Computed values

monoclinic HfO2 (P21/c), S on O's site, on the O site with 3 Hf neighbours at a mean 2.08 Å, net spin 0 μB at charge +8 and 1 μB at charge +7 by HSE06 + one-dimensional multiphonon theory (remark: it has rearranged away from the named sites; the same atoms are lower as another defect; one charge is never the lowest (negative U); an unsure charge correction; the carrier changes its orbital on the way; one vibration describes it poorly; from an extrapolated curve; near or past the s-wave limit, so it only shows fast capture; such values missed their lab check badly, and real capture can be far faster) → direct multiphonon capture cross-section at 300 K (electron capture at charge +8) 4.7e-13 cm², direct multiphonon capture cross-section at 150 K (electron capture at charge +8) 9.6e-13 cm², direct multiphonon capture cross-section at 450 K (electron capture at charge +8) 2.9e-13 cm², direct multiphonon capture coefficient at 300 K (electron capture at charge +8) 4.4e-06 cm³/s, activation energy of the capture cross-section near 300 K (electron capture at charge +8) -0.03 eV